Simulation summary

When an added F atom (bonded to 1 N at 1.40 Å; 2.4 Å into the amorphous SiO2 from the interface) at an N dangling bond (backed by two Si) with added F (charge 0; 2.1 Å into the amorphous SiO2 from the interface) in a stack of nitrided SiO2 on Si(001) is calculated with HSE06 hybrid DFT (remark: one small model of the interface), the IAO-derived net atomic charge q(F) in the ground state is -0.22 e.